DFT results

2H-WSe2 [P63/mmc], interstitial Al / HSE06 (remark: a lower state may be missing; a charge may not be stable; this method missed its lab check) / transition level above valence band (+3/+2): 0.02 eV / transition level below conduction band (+3/+2): 1.50 eV
monoclinic HfO₂, Ti atom occupying a Hf lattice site (TiHf), charge -1, spin 1/2, about C1 symmetry, nucleus: O with 2 Hf at 2.00 to 2.09 Å and 1 Ti at 2.05 Å, 2.05 Å from the atom with the most spin / HSE06 / principal ¹⁷O hyperfine value (smallest in size): 0.03 MHz / principal ¹⁷O hyperfine value (middle in size): 6.18 MHz / principal ¹⁷O hyperfine value (largest in size): 6.90 MHz / core-polarization part of the isotropic ¹⁷O hyperfine coupling: 0.32 MHz
Pca2₁ HfO₂ with 12.5% Yb on cation sites, compensated by vacancies on 3.12% of O sites, zero stress, single Hf₂₈Yb₄O₆₂ SQS, single domain, axis 1 ∥ long axis, axis 3 ∥ P (fluorite reference) / HSE06 (remark: not checked against measurements) / piezoelectric constant d33: -0.5 pm/V / piezoelectric constant d31: 0.4 pm/V / piezoelectric constant d32: -2.4 pm/V / piezoelectric constant d15: 2.2 pm/V / piezoelectric constant d24: 7.4 pm/V / piezoelectric constant d33,f of a clamped film (along c): -1.20 pm/V
the gas-phase dissociation GaF2I⁺ → GaF2 + I⁺ / ωB97M-V//ωB97X-D3(BJ) (remark: not checked against measurements) / dissociation energy at 0 K: 2.85 eV
hexagonal Ru [P6₃/mmc, No. 194], random distribution of Si on the Ru sublattice, concentration of 6.2 per 100 host sites / PBEsol / shortest distance from Si to the nearest Si: 2.76 Å / shortest distance from Si to the nearest Ru: 2.53 Å / shortest distance from Ru to the nearest Ru: 2.56 Å
reactant complex of the gas-phase reaction MoO2Br2 + Si(OH)(CH3)(OSiH3)2 → MoO2(OSi(CH3)(OSiH3)2)Br + HBr, singlet; second reactant: a molecular model of a silanol beside a methyl; surface modeled: a low-k organosilicate / ωB97X-D3(BJ) / entropy at 298 K and 1 bar relative to the separated reactants: -207.1 J/(mol K) / total Hirshfeld charge on the first reactant's atoms: -0.04 e
a single Rh adatom on Rh(111) with Pt in a quarter of its top layer / PBEsol (remark: the same calculation in r2SCAN+rVV10 missed its lab check on metal adatoms; functionals disagree on its spin; the added element's arrangement is assumed) / adsorption energy from the free atom (negative if bound): -4.880 eV
a 2-atom Ir cluster on bare Ge(100), with buckled dimers (p(2×2)), lowest form found, including any reaction with the surface / HSE06+D3(BJ)//r2SCAN+rVV10 (remark: the same calculation in r2SCAN+rVV10 missed its lab check; may include a change of the surface itself; an atom lies within the surface; it reacts with the surface, and a lower structure may well be missing) / binding energy per atom against isolated adatoms (positive if bound): 1.31 eV / binding energy per atom against free atoms (positive if bound): 6.50 eV
gas-phase ion-pair formation e⁻ + Ta(NEt)I3 → Ta(NEt)I2⁺ + I⁻ + e⁻ / B2GP-PLYP-D3(BJ)//ωB97X-D3(BJ) (remark: not checked against measurements) / thermochemical threshold energy at 0 K: 8.06 eV
OsAl [Pm-3m], r2SCAN structure / r²SCAN / product ρλ of resistivity and mean free path (constant mean free path): 5.58 ×10⁻¹⁶ Ω m²
reaction TiCp2* + H* → Ti(Cp)* + CpH* on N/Ti-terminated TiN(100) / RPBE//rev-vdW-DF2 (remark: this method puts whole depositions too far uphill) / reaction energy (each species adsorbed separately): 0.11 eV
bilayer α-In₂Se₃ (tetrahedral sides facing each other) sliding from AcBbA BcCaB to AcBbA CaAbC stacking, under -4% biaxial strain, stacking listed bottom to top, anions in uppercase / r2SCAN+rVV10 (remark: not checked against measurements; a layer's own planes slip at some shifts, so it may keep its form only by symmetry) / energy of a shear domain wall (Frenkel-Kontorova model): 0.631 eV/nm / energy of a tensile domain wall (Frenkel-Kontorova model): 1.201 eV/nm / width of a tensile domain wall (Frenkel-Kontorova model): 7.97 nm
hydrogenated a-SiC containing 42 atom % H (Si₄₀C₄₄H₆₀ supercell), reaction Si-Si + H2 → Si-H + H-Si of one molecule with one Si-Si bond, arithmetic mean across 3 typical bonds / r2SCAN+rVV10 (remark: barely checked against measurements; the glass is a bond-switching model; probably about 0.2 eV too low, to judge by coupled cluster on molecules; at some sites a higher saddle may lie on the way; at some sites the search may have missed a lower form; at some sites the molecule is no longer intact at the start) / activation barrier (from the molecule's lowest state beside the bond): 2.38 eV
Th segregated at the Σ3 (111)[1-10] symmetric tilt grain boundary in fcc Ir, one solute per 0.77 nm² of boundary area / RPBE (remark: the same calculation in r2SCAN missed its lab check) / segregation energy from a substitutional site in bulk Ir (negative if bound) (most stable site): -0.18 eV
gas-phase dissociative electron attachment e⁻ + ZnEtBr → ZnEt⁻ + Br / PBE0-D3(BJ)//ωB97X-D3(BJ) (remark: not checked against measurements) / thermochemical threshold energy at 0 K: 3.34 eV
diamond cubic Si [Fd-3m, No. 227], interstitial Re (Reᵢ), charge -1, spin 1, about Td symmetry, nucleus: Si with 4 Si at 2.35 to 2.36 Å, 4.49 Å from the atom with the most spin, mean of 12 alike / DD-PBE0 on HSE06 geometries (remark: sensitive to the k-mesh; the isotropic part lacks core polarization) / isotropic ²⁹Si hyperfine coupling a: -11.4 MHz / axial ²⁹Si hyperfine coupling b (A∥ = a + 2b): -0.19 MHz
cubic In₂O₃, interstitial N (Nᵢ), lowest formation energy configuration for each q / HSE06 (remark: the supercell may bias an open shell's anisotropy; not checked against measurements) / slope of the formation energy with tensile biaxial strain in the (001) plane (charge +1, Fermi level at the valence band top, minimum over orientations): -135 meV/% / slope of the formation energy with tensile biaxial strain in the (001) plane (charge +1, Fermi level at the valence band top, maximum over orientations): -91 meV/% / slope of the formation energy with tensile strain under uniaxial stress along [110] (charge +1, Fermi level at the valence band top, minimum over orientations): -90 meV/% / slope of the formation energy with tensile strain under uniaxial stress along [110] (charge +1, Fermi level at the valence band top, maximum over orientations): -1 meV/%
amorphous InGaZnO4 of low density (5.53 g/cm³), Ga atom (bonded to 4 O; 2.84 Å from the defect) at interstitial H (charge +1; as a hydroxyl; nearest metals Ga at 2.4 Å, Ga at 2.5 Å, In at 2.7 Å, Ga at 2.8 Å and In at 3.5 Å) / r²SCAN (remark: not checked against measurements; a learned potential made the glass; without the cell's charged background, about 0.2 eV higher per unit of positive charge; with the core hole its sign may differ) / initial-state Ga 1s binding-energy shift (relative to its element's mean in the defect-free film): 0.30 eV / initial-state Ga 1s binding-energy shift (relative to the same atom without the defect): 0.24 eV
α-cristobalite SiO₂(101) with 4.9 Q3 silanols (single Si-OH) per nm², reaction O-SiH(NMe2)2* + H2O2 → O-Si(NMe2)2(OH)* + H2O (oxidant's insertion; following O-H* + SiH(NMe2)3 → O-SiH(NMe2)2* + HNMe2; the grafted Si is bonded to one O of the surface), periodic surface cell, 1.63 nm² / transition-state theory on ωB97M-V//r2SCAN+rVV10 (remark: not checked against measurements) / log10 of the rate of crossing the barrier in s⁻¹ (from the gas at 1 Torr, per free site, 100 °C): -9.9 / log10 of the rate of crossing the barrier in s⁻¹ (from the gas at 1 Torr, per free site, 200 °C): -7.5 / log10 of the rate of crossing the barrier in s⁻¹ (from the gas at 1 Torr, per free site, 300 °C): -5.8 / log10 of the rate of crossing the barrier in s⁻¹ (from the gas at 1 Torr, per free site, 400 °C): -4.7 / log10 of the rate constant of crossing the barrier in s⁻¹ (from the adsorbed state, 100 °C): -7.6 / log10 of the rate constant of crossing the barrier in s⁻¹ (from the adsorbed state, 200 °C): -3.2
aqueous [SiF(OH)4]⁻, trigonal bipyramidal, singlet / ωB97M-V/SMD//B3LYP-D4 with 12 explicit outer waters / total intrinsic atomic orbital charge on the outer waters: -0.16 e
a-In–Ga–Zn–O with cation ratio In:Ga:Zn = 2:2:1, In atom (bonded to 6 O; 3.60 Å from the defect) at interstitial H (charge +1; as a hydroxyl; nearest metals In at 2.3 Å, In at 2.6 Å, In at 2.7 Å, In at 2.7 Å and Ga at 3.0 Å) / r²SCAN (remark: such values missed their lab check, which had only other elements; a learned potential made the glass; includes a lasting rearrangement of the glass) / quadrupole coupling C_Q of ¹¹⁵In: -193 MHz / field-gradient asymmetry η: 0.84
gas-phase formation of MoO₂(C₂H₅)Cl and Al(C₂H₅)₂Cl from MoO₂Cl₂ and Al(C₂H₅)₃ via ligand exchange / ωB97M-V//ωB97X-D3(BJ) (remark: not checked against measurements; DFT didn't confirm the whole path; part of the path wasn't followed, so the barrier may be higher) / transition-state enthalpy at 298 K (relative to the separated reactants, singlet path): -39.1 kJ/mol
(-111)-oriented monoclinic ZrO₂ after surface hydroxylation (4.5 × 10¹⁴ OH/cm² in bridging sites), surface O atom (bonded to 2 Zr, and to Zr of the adsorbate; 0.4 Å below the adsorbate-free surface's top heavy atom) beside the adsorbed product of the step (O)2Zr(NMe2)2* + H2O → (O)2Zr(NMe2)(OH)* + HNMe2 (earlier: Zr(NMe2)4 binds at O-H and loses NMe2 as HNMe2, then the grafted group loses NMe2 as HNMe2 to another O-H), at a coverage of 0.75/nm² / HSE06 ΔSCF on r2SCAN+rVV10 geometries (remark: its lab check passed, but had no case like this; the product may have lower forms) / core-level O 1s binding energy (from the vacuum level of the adsorbate-free surface, calibrated to one measured line): 534.23 eV / core-level O 1s binding-energy shift (relative to the substrate's own line): -0.40 eV
4H-SiC, O–F defect pair (O_C–Fᵢ), lowest formation energy configuration for each q / HSE06 (remark: not checked against measurements) / lowest principal value of the elastic dipole (positive if it expands the crystal) (charge +1, Fermi level at the valence band top): 6.5 eV / middle principal value of the elastic dipole (positive if it expands the crystal) (charge +1, Fermi level at the valence band top): 10.0 eV / highest principal value of the elastic dipole (positive if it expands the crystal) (charge +1, Fermi level at the valence band top): 25.0 eV